DFT results

HNMe2 adsorbed on β-Si3N4(0001) with 6.0 Si-H and 6.0 NH per nm², coverage 0.67 per nm², intact by r2SCAN+rVV10 → d<sub>min</sub>(H···N) for N-H···N hydrogen bonds donated by the surface 2.16 Å